Computed values

Calculations on an O atom (bonded to 2 In and 1 Ga; 3.71 Å from the defect) at an O vacancy (charge +2; the missing O was bonded to 2 In and 1 Ga; nearest metals In at 2.6 Å, In at 2.6 Å, Zn at 2.8 Å, In at 2.9 Å and Ga at 3.1 Å) in a-InGaZnO4 (cooling rate 270 K/ps) with r2SCAN (remark: not checked against measurements; a learned potential made the glass; without the cell's charged background, about 0.2 eV higher per unit of positive charge; with the core hole its sign may differ) yield an initial-state O 1s binding-energy shift (relative to its element's mean in the defect-free film) of -0.04 eV and an initial-state O 1s binding-energy shift (relative to the same atom without the defect) of 0.22 eV.